Within PBEsol, CsGaTe2 in C2/c (on the lattice of CsGaSe2) (remark: doubtful) is found to have a mean electronic relative permittivity of 7.758 and a long-wavelength refractive index (mean over directions) of 2.785.